{"compound": "AlHCl* → AlCl* + H* on Al/Rh-terminated RhAl(110)", "method": "rev-vdW-DF2", "length of the breaking Al-H bond in the transition state [Å]": 2.41, "transition-state imaginary-mode wavenumber with immobile slab atoms, sign dropped [cm-1]": 266, "net atomic Bader charges summed over the adsorbate in the transition state [e]": 0.82, "zero-point vibrational energy correction to the forward reaction barrier [eV]": -0.03}
{"compound": "reduced-density amorphous InGaZnO4 (ρ = 5.53 g cm⁻³)", "system": "O atom (bonded to 3 In at 2.09 to 2.16 Å), defect-free, quenched sample 3", "method": "r2SCAN", "remark": "such values missed their lab check; a learned potential made the glass", "¹⁷O quadrupolar coupling constant C_Q [MHz]": 3.17, "asymmetry η_Q of the quadrupole coupling tensor": 0.30}
{"compound": "free-standing (011) slab of polar orthorhombic (Pca21) HfO2 with 8 cation layers", "system": "polar axis c, with 2 × (OH⁻ added on the positive face and H⁺ added on the negative face) per 37 Å² cell", "method": "r2SCAN+rVV10", "remark": "not checked against measurements; it may have no barrier to the lower form; only metastable", "mean cation–anion bond length in cation layer 7 (numbered from the positively polarized face) [Å]": 2.119, "mean cation–anion bond length in cation layer 8 (numbered from the positively polarized face) [Å]": 2.074}
{"compound": "aqueous cleavage of the Si-Si bond of SiH3-SiH3 (a cluster model of silicon) by water", "system": "3 further explicit waters, in pure water, direct path with no adduct", "method": "ωB97M-V/SMD//B3LYP-D4", "remark": "this method missed its lab check; the change with temperature is unreliable", "Δ‡G at 80 °C (greatest increase from the reactants or any preceding local minimum) [kJ mol⁻¹]": 139.9, "log10 of the reaction rate per bond in 1/s from the Eyring equation for pure water at 80 °C": -7.8, "Δ‡G at 160 °C (greatest increase from the reactants or any preceding local minimum) [kJ mol⁻¹]": 151.5, "log10 of the reaction rate per bond in 1/s from the Eyring equation for pure water at 160 °C": -5.3}
{"compound": "C", "space_group": "Fd-3m", "system": "Pt at a substitutional site, charge +2, no free-carrier scattering", "method": "HSE06 (partly with r2SCAN force constants) + T-matrix and Boltzmann transport", "remark": "the same calculation in r2SCAN missed its lab check on dopants that give free carriers; from a small supercell, whose images affect the defect strongly", "defect concentration for a 10% reduction in lattice thermal conductivity at 300 K [per cm³]": 1.3e+18, "defect concentration for a 50% reduction in lattice thermal conductivity at 300 K [per cm³]": 1.8e+19}
{"compound": "zincite (ZnO)", "system": "Co diffusing interstitially, path: the lowest for long-range travel within one plane, charge +2", "method": "HSE06", "remark": "a rival form or path lies close; the supercell may bias an open shell's anisotropy; a doubtful electronic state; not checked against measurements", "strain derivative of the migration barrier for biaxial strain in the (001) plane (tensile positive) [meV/%]": -10, "lower limit over orientations of the slope of hopping barrier versus tensile strain, uniaxial loading along [100] [meV/%]": -15, "highest change in migration barrier per unit tensile strain over all orientations, uniaxial stress along [100] [meV/%]": 13}
{"compound": "clean W(110)", "system": "MoCl5 adsorbed on a full inhibitor layer of (dimethylamino)trimethylsilane (bound by SiMe3(NMe2) → SiC5H14N* + ½ H2; 2.0 per nm²), 1.48 nm² cell", "method": "transition-state theory on optB88-vdW//r2SCAN+rVV10", "remark": "not checked against measurements; the inhibitors move aside, over an unknown barrier; with estimated vibrations", "Arrhenius activation energy of molecular desorption at 400 °C [eV]": 5.30, "log10 of the first-order rate constant for molecular desorption in s⁻¹ at 250 °C": -32.4, "log10 of the first-order rate constant for molecular desorption in s⁻¹ at 400 °C": -21.0, "log10 of the first-order rate constant for molecular desorption in s⁻¹ at 550 °C": -13.8}
{"compound": "*C2H5 → *CH3CH + *H on C54-TiSi2(111) (Si-terminated)", "method": "rev-vdW-DF2", "remark": "not checked against measurements", "reaction energy E_rxn, non-interacting separate adsorbates [eV]": 0.36}
{"compound": "4H-SiC", "system": "F atom occupying a C lattice site complexed with the Si vacancy, 4H polytype, charge -2, spin 1/2, on the hexagonal site of Si and the quasi-cubic site of C, about C1 symmetry, nucleus: Si with 4 C at 1.83 to 1.91 Å, 1.83 Å from the atom with the most spin", "method": "HSE06", "remark": "the isotropic part lacks core polarization", "A_iso(²⁹Si) [MHz]": 31.5, "anisotropic HF interaction constant b for ²⁹Si (defined by A∥ = a + 2b) [MHz]": 0.77}
{"compound": "N/GaN(0001) (top Ga atoms 3/4 OH, 1/4 H2O)", "system": "coverage 0.95 per nm², reacted: NOH2 (with H2O from the surface, on Ga)", "method": "ωB97M-V//r2SCAN+rVV10", "remark": "not checked against measurements; the slab has an unscreened polarization field; the surface is metastable, as it has a lower form; other products may be lower", "adsorption energy of the reacted state relative to the gas-phase molecule (negative if exothermic) [eV]": -2.05}
{"compound": "gaseous Ta(OMe)5", "system": "name: pentamethoxotantalum", "method": "r2SCAN-D4//ωB97X-D3(BJ)", "remark": "not checked against measurements; the ion is at best metastable", "EA_ad [eV]": -0.38, "first VDE of the corresponding monoanion [eV]": 0.40}
{"compound": "the gas-phase dissociative ionization e⁻ + InMe(OMe)2 → In(OMe)2 + CH3⁺ + 2 e⁻", "method": "ωB97M-V//ωB97X-D3(BJ)", "remark": "not checked against measurements", "E_th (thermochemical, 0 K) [eV]": 12.39}
{"compound": "gaseous Zr(MeCp)2Me", "system": "name: methylbis(methylcyclopentadienyl)zirconium", "method": "ωB97M-V//ωB97X-D3(BJ)", "remark": "a ground state's spin is unsure", "energy change of the anion on relaxation from the neutral geometry [eV]": -0.06}
{"compound": "NiAs-type PtPb", "system": "averaged over orientations, single crystal with fully diffuse surfaces", "method": "PBEsol + a Boltzmann size-effect model", "remark": "not checked against measurements; its bulk resistivity comes from a calculation that missed its lab check", "thin-film resistivity at 295 K and 5 nm thickness [micro-ohm cm]": 29.3, "thin-film resistivity at 295 K and 10 nm thickness [micro-ohm cm]": 23.4, "thin-film resistivity at 295 K and 20 nm thickness [micro-ohm cm]": 20.4, "thin-film resistivity at 295 K and 50 nm thickness [micro-ohm cm]": 18.6}
{"compound": "bare Ru(0001)", "system": "reaction Hf(NMe2)4 → C8H23HfN4* + H* (by C-H scission; Hf(NMe2)4 = tetrakis(dimethylamido)hafnium) at a full inhibitor layer of methanesulfonic acid (bound by MeSO3H → CH3SO3* + ½ H2; 5.7 per nm²), 1.57 nm² cell", "method": "rev-vdW-DF2//r2SCAN+rVV10", "remark": "not checked against measurements; an inhibitor lifts off the surface, over an unknown barrier; includes a rearrangement of the surface; the inhibitors move aside, over an unknown barrier", "ΔE‡ relative to the separated reactants [eV]": 0.24, "reaction barrier from the adsorbed state [eV]": 0.82, "transition-state energy difference between the inhibited and uninhibited surfaces (inhibited − uninhibited, each at its best site) [eV]": 3.07}
{"compound": "gaseous LuMe2⁻", "system": "singlet, anion of: dimethyllutetium", "method": "ωB97X-D3(BJ)", "centre-to-ligand Lu–C distance [Å]": 2.330, "carbon–lutetium–carbon angle [degrees]": 111}
{"compound": "the gas-phase dissociative ionization e⁻ + HCHO → HCO + H⁺ + 2 e⁻", "method": "B2GP-PLYP-D3(BJ)//ωB97X-D3(BJ)", "remark": "not checked against measurements", "E_th (thermochemical, 0 K) [eV]": 17.20}
{"compound": "a-InGaZnO (In:Ga:Zn = 2:1:1)", "system": "In atom (bonded to 6 O at 2.14 to 2.24 Å), defect-free, quenched sample 2", "method": "HSE06 on r2SCAN geometries", "remark": "such values missed their lab check, which had only other elements; a learned potential made the glass", "¹¹⁵In quadrupole coupling C_Q (eQV_zz/h) [MHz]": 122}
{"compound": "hydroxylated rutile-phase SnO2(110) bearing 4.7 terminal and 4.7 bridging OH groups per nm²", "system": "reaction O-GaMe2* + H2O → O-GaMe(OH)* + CH4 (co-reactant's ligand exchange; following O-H* + GaMe3 → O-GaMe2* + CH4; the grafted Ga is bonded to one O and one OH of the surface), 1.29 nm² cell", "method": "ωB97M-V//r2SCAN+rVV10", "remark": "not checked against measurements; sensitive to the slab's thickness", "energy of adsorption before reaction, with negative values for bound states [eV]": -0.72, "reaction energy with both reactants and products at infinite separation [eV]": -1.20, "ΔE_rxn from the separated reactants to the adsorbed products, prior to desorption [eV]": -1.39, "product desorption energy [eV]": 0.19}
{"compound": "cubic BN", "system": "P atom occupying a B lattice site, charge +1, 1 unpaired electron, no free-carrier scattering", "method": "r2SCAN + T-matrix and Boltzmann transport", "remark": "this method missed its lab check on dopants that give free carriers; the defect's scattering is probably a little low; leaves out scattering by the defect's spin or reorientation", "defect concentration for a 10% reduction in lattice thermal conductivity at 300 K [per cm³]": 7.7e+18, "defect concentration for a 50% reduction in lattice thermal conductivity at 300 K [per cm³]": 1.4e+20}
{"compound": "an isolated pair of neutral Y and Re atoms", "system": "lowest electronic state found, relative to the separate atoms", "method": "scalar-relativistic MP2", "remark": "not checked against measurements", "interaction energy ΔE_int at 0.7 Å [eV]": 1013.9, "interaction energy ΔE_int at 0.8 Å [eV]": 605.6, "interaction energy ΔE_int at 0.9 Å [eV]": 366.2, "interaction energy ΔE_int at 1 Å [eV]": 222.7}
{"compound": "gas-phase dissociative electron attachment e⁻ + InF3(OMe2) → InF2(OMe2) + F⁻", "method": "r2SCAN-D4//ωB97X-D3(BJ)", "remark": "not checked against measurements", "E_th (thermochemical, 0 K) [eV]": 1.35}
{"compound": "gas-phase reaction In(CF3)Cl2 → In(CF3)Cl + Cl", "method": "a collision-limit estimate on CCSD(T)//PBE0-D3(BJ)", "remark": "not checked against measurements", "upper bound on log10(k∞/s⁻¹) at 200 °C": -23.2, "upper bound on log10(k∞/s⁻¹) at 300 °C": -16.2, "upper bound on log10(k∞/s⁻¹) at 400 °C": -11.3}
{"compound": "β-Si3N4(0001) slab terminated by 6.0 NH2 and 6.0 NH per square nanometer of surface", "system": "surface N atom (bonded to H and Si, and to B of the adsorbate; donating an H bond to N; level with the adsorbate-free surface's top heavy atom) beside the adsorbed product of the step N-BCl2* + NH3 → N-BCl(NH2)* + HCl (earlier: BCl3 binds at N-H and loses Cl as HCl), coverage 0.67 per nm²", "method": "r2SCAN+rVV10", "remark": "the product may have lower forms", "N-H bond distance [Å]": 1.02, "N-Si bond distance [Å]": 1.73, "r(N_surf–B_ads) [Å]": 1.41, "hydrogen-bond distance from the donated H to the N acceptor [Å]": 2.01}
{"compound": "hydroxylated m-ZrO2(-111) slab with 4.5 bridge-bonded OH per nm² of surface", "system": "surface Zr atom (bonded to 6 O; 1.4 Å below the adsorbate-free surface's top heavy atom) beside intact adsorbed acetic acid, coverage 0.75 per nm²", "method": "r2SCAN ΔSCF on r2SCAN+rVV10 geometries", "remark": "its lab check passed, but had no case like this; its calibration, in a metal, may not carry over; at best metastable, as a reacted form is lower; a bond of the surface opens; less sure for a transition metal in a compound", "Zr 3d5/2 binding energy (referenced to the vacuum level of the adsorbate-free surface, calibrated to one measured line) [eV]": 186.40}
{"compound": "oxygen-vacancy–nitrogen complex near the interface of an amorphous Al2O3 film on amorphous In3GaZn2O8", "system": "0.4 Å into the amorphous In3GaZn2O8 from interface 1", "method": "HSE06", "remark": "one site in one model", "total spin magnetization in charge state -1 [μ_B]": 0.00, "distance from the N atom to its nearest bonded neighbor, Ga, in the -1 charge state [Å]": 1.896, "q_IAO(N), charge state -1 [e]": -1.24}
{"compound": "(Nb_MoV_Te) pair in suspended monolayer 2H-MoTe2", "method": "r2SCAN+rVV10+SOC", "remark": "such values missed their lab check", "acceptor ionization energy (0/−1) [eV]": 0.31, "(0/−1) thermodynamic transition level below the conduction band edge [eV]": 0.73, "(0/-1) charge transition level relative to the vacuum level [eV]": -4.64, "(−1/−2) thermodynamic transition level above the valence band edge [eV]": 1.56, "(−1/−2) thermodynamic transition level below the conduction band edge [eV]": -0.52, "(-1/-2) charge transition level relative to the vacuum level [eV]": -3.39}
{"compound": "Rh2As", "space_group": "Fm-3m", "method": "PBEsol + Boltzmann transport with electron-phonon scattering", "remark": "the same calculation in r2SCAN missed its lab check", "electron-phonon resistivity ρ_e-ph at T = 295 K [micro-ohm cm]": 4.34, "phonon-limited electron mean free path at 295 K, calculated as ρλ divided by the phonon-limited resistivity [nm]": 23.6}
{"compound": "gaseous GaF3(NHMe2)", "system": "name: (dimethylamine)trifluorogallium", "method": "PBE0-D3(BJ)//ωB97X-D3(BJ)", "remark": "not checked against measurements", "vertical ionization energy [eV]": 11.64, "adiabatic ionization energy (AIE) with the cation as a loose complex of fragments [eV]": 9.38, "adiabatic electron affinity (anion is a weakly bound complex of fragments) [eV]": 0.43, "vertical detachment energy of the anion (weakly bound fragments) [eV]": 3.58}
{"compound": "gas-phase reaction CFCl3 → CCl3 + F", "method": "a collision-limit estimate on ωB97M(2)//PBE0-D3(BJ)", "remark": "not checked against measurements", "upper bound on log10(k∞/s⁻¹) at 200 °C": -30.5, "upper bound on log10(k∞/s⁻¹) at 300 °C": -22.1, "upper bound on log10(k∞/s⁻¹) at 400 °C": -16.2}
{"compound": "aqueous ligand substitution [SiO(OH)3]⁻ + C4H6O6 → [Si(C4H4O6)(OH)3]⁻ + H2O", "system": "ligand, in any protonation state: L-tartrate", "method": "ωB97M-V/SMD//B3LYP-D4 with no outer waters", "remark": "not checked against measurements, and ωB97M-V/SMD's mean absolute error on binding constants is 8.1 log units", "log_10 K (25 °C)": 10.8, "standard reaction Gibbs energy at 25 °C [kJ mol⁻¹]": -61.7}
{"compound": "α-quartz SiO2", "space_group": "P3_221", "system": "Cu atom occupying a Si lattice site, charge -2, spin 1/2, about C2 symmetry, nucleus: O with 1 Si at 1.56 Å and 1 Cu at 1.92 Å, 1.92 Å from the atom with the most spin, mean of 2 alike", "method": "HSE06", "isotropic hyperfine interaction with the oxygen-17 nucleus [MHz]": -27.2, "uniaxial hyperfine constant b of the oxygen-17 nucleus (A∥ = a + 2b) [MHz]": -6.84, "¹⁷O quadrupole coupling constant [MHz]": -3.28, "asymmetry of the EFG tensor": 0.55, "Voronoi spin population of the atom [electrons]": 0.035, "atomic s spin population ρ_s (PAW sphere) [electrons]": 0.003}